ordered W0.5Mo0.5Te2 in P-3m1, neutral missing Te atom (site 3 of 4), 36-atom supercell, elemental reference states; MACE-MPA-0 (machine-learned potential) (remark: doubtful: it includes the strain energy of another functional's geometry); defect formation energy: 2.25 eV
CoNiSi4 in R-3m; PBE; electronic density of states near the Fermi level (within about 0.2 eV): 0.181 states/eV per atom
Ta2NiS5 in Cmcm, 2D form, 2-layer stack; r2SCAN; electron work function: 5.56 eV
ordered SnS1.5Se0.5 in Cm, 2D form, 2-layer stack; PBE+D3(BJ) (remark: doubtful); ionization potential: 6.12 eV